[PET-MAD-S 1.6 (machine-learned potential)] orthorhombic TaTiC in Pmmn: formation energy per atom = -0.7 eV per atom